{"formula": "Ti5AlSb2", "sg": "I4/mcm", "xc": "r2SCAN", "theoretical density [g/cm^3]": 5.95, "energy above the lowest-energy combination of other phases [meV/atom]": -33, "crystal binding energy relative to isolated atoms [eV atom⁻¹]": 4.58, "N(EF) [per eV per atom]": 0.69}
{"formula": "RaPbSe2", "sg": "Fm-3m", "xc": "optB86b-vdW", "theoretical density [g/cm^3]": 8.28, "energy above the lowest-energy combination of other phases [meV/atom]": 124}
{"formula": "CsK2Bi", "sg": "P63mc", "xc": "r2SCAN+rVV10", "theoretical density [g/cm^3]": 3.61, "energy above the lowest-energy combination of other phases [meV/atom]": 48, "crystal binding energy relative to isolated atoms [eV atom⁻¹]": 1.80}
{"formula": "K2AgNbS4", "sg": "I-4", "xc": "r2SCAN+rVV10", "theoretical density [g/cm^3]": 3.11, "energy above the lowest-energy combination of other phases [meV/atom]": 54, "crystal binding energy relative to isolated atoms [eV atom⁻¹]": 4.12}